Calculated properties

Calculations on Au incorporated on the Si sublattice (AuSi) in α-quartz silicon(IV) oxide (charge 0, spin 1/2, about C1 symmetry, nucleus: O with 1 Si at 1.65 Å and 1 Au at 1.89 Å, 3.69 Å from the atom with the most spin) with HSE (remark: the sign means little, as η is near 1) yield a quadrupole coupling eQVzz/h of ¹⁷O of -7.66 MHz and a field-gradient asymmetry η of 0.92. With PBEsol on HSE06 geometries, we obtain for the Hf self-interstitial (Hf_i) in monoclinic hafnium(IV) oxide (charge +3, spin 1/2, about C1 symmetry, nucleus: O with 4 Hf at 2.04 to 2.22 Å, 2.04 Å from the atom with the most spin) (remark: the sign means little, as η is near 1) a quadrupole coupling eQVzz/h of ¹⁷O of -1.50 MHz. Calculations on a defect pair of the O self-interstitial and Si incorporated on the Ga sublattice (O_i–Si_Ga) in indium gallium zinc oxide (InGaZnO4) (space group P2/m, No. 10) (Ga and Zn ordered in rows, charge 0, spin 1/2, about C1 symmetry, nucleus: O with 2 Ga at 1.86 to 2.10 Å and 2 Zn at 1.93 to 2.01 Å, 4.61 Å from the atom with the most spin) with r²SCAN on HSE06 geometries (remark: this charge is never the stable one) yield a quadrupole coupling eQVzz/h of ¹⁷O of -2.00 MHz and a net spin on the atom (in its Voronoi cell) of 0.027 electrons. Calculations on a defect pair of Si incorporated on the In sublattice and N incorporated on the O sublattice (SiIn–NO) in bixbyite diindium trioxide (charge +3, spin 1/2, on the In site with 6 O at a mean 2.19 Å, about C1 symmetry, nucleus: O with 1 N at 1.36 Å and 2 In at 2.31 to 2.35 Å, 1.36 Å from the atom with the most spin) with r²SCAN on HSE06 geometries yield a quadrupole coupling eQVzz/h of ¹⁷O of -11.4 MHz and a net spin on the atom (in its Voronoi cell) of 0.197 electrons. With r²SCAN on HSE06 geometries, we obtain for F incorporated on the O sublattice (FO) in α-aluminum(III) oxide (charge 0, spin 1/2, about C2 symmetry, nucleus: O with 4 Al at 1.86 to 1.99 Å, 1.89 Å from the atom with the most spin, mean of 2 alike) (remark: this charge is never the stable one) a quadrupole coupling eQVzz/h of ¹⁷O of 2.28 MHz and a net spin on the atom (in its Voronoi cell) of 0.018 electrons.